{"compound": "(10-11)-oriented Li2SnN2 surface", "space_group": "P-3m1", "system": "7.6 Å thick film", "method": "PBE0@PBE", "electron affinity [eV]": 2.24}